DFT results

At the DFT (r2SCAN) level, iron cobalt arsenide (FeCoAs2) [No. 11] shows a formation energy of -0.13 eV per atom.
At the DFT-PBE level, cesium calcium vanadium chloride (Cs2CaVCl6) [No. 225] shows a formation energy of -1.93 eV per atom.
At the DFT (r2SCAN) level, Sc2Sr3Si3O12 [No. 230] shows a formation energy of -3.41 eV per atom.
At the DFT (r2SCAN) level, actinium platinum germanide (Ac2PtGe) [No. 225] shows a formation energy of -0.89 eV per atom.
At the r2SCAN+rVV10 level, HgSe [R-3] shows a formation energy of -0.14 eV per atom. In the lab, HgSe (F-43m) shows a formation enthalpy of -59.5 kJ/mol (298 K).
According to r2SCAN+rVV10, Al(OH)F2·H2O [C2/m] has a formation energy of -2.26 eV per atom.
According to DFT (r2SCAN), MnPO4·6H2O [No. 1] has a formation energy of -1.33 eV per atom.
At the r2SCAN+U+rVV10 level, chromium tantalum oxide (Cr2TaO6) [No. 4] shows a formation energy of -2.60 eV per atom.
According to DFT-PBE, praseodymium copper platinum oxide (PrCuPtO4) [No. 15] has a formation energy of -1.58 eV per atom.
At the DFT (r2SCAN) level, calcium yttrium silicide (Ca3Y7Si6) [No. 189] shows a formation energy of -0.69 eV per atom.
According to hybrid DFT (HSE06), strontium oxide (SrO2) [No. 139] has a formation energy of -1.90 eV per atom. As measured, SrO2 (I4/mmm) has a formation enthalpy of -156.4 kcal/mol (single crystal, 298 K).
According to DFT (r2SCAN), RbTaO6Se [No. 39] has a formation energy of -1.92 eV per atom.
At the r2SCAN+D4 level, S2O7I3Cl3 [P1] shows a formation energy of -0.75 eV per atom.
At the DFT (r2SCAN) level, the Zr-Cu-Be compound Zr2Cu3Be14 [No. 160] shows a formation energy of -0.24 eV per atom.
At the r2SCAN+U level, Na2VIO7 [P-1] shows a formation energy of -1.51 eV per atom.
At the DFT (r2SCAN) level, zirconium nickel silicide (ZrNi4Si2) [No. 136] (nonmagnetic calculation) shows a formation energy of -0.67 eV per atom.
According to DFT (r2SCAN), cubic RbClO4 has a formation energy of -0.71 eV per atom. Experimentally, RbClO4 (Pnma) has a formation enthalpy of -437.19 kJ/mol, or -0.7552 eV/atom (298 K).
According to DFT (r2SCAN), thallium niobium sulfide (TlNbS3) [No. 36] has a formation energy of -0.88 eV per atom.
According to r2SCAN+rVV10, rubidium silver cobalt chloride (Rb2AgCoCl6) [No. 225] has a formation energy of -1.47 eV per atom.
At the r2SCAN+rVV10 level, WBaO3Br2 [No. 44] shows a formation energy of -2.24 eV per atom.
According to r2SCAN+U, iron vanadium oxide (Fe3VO6) [No. 7] has a formation energy of -1.90 eV per atom.
According to DFT (r2SCAN), Rb2NaMnF6 [I4/mmm] has a formation energy of -3.04 eV per atom.
At the r2SCAN+U level, TiFeLaBaO6 [No. 216] shows a formation energy of -3.08 eV per atom.
According to r2SCAN+rVV10, Ce2(CN2)3 [C2/m] has a formation energy of -0.90 eV per atom.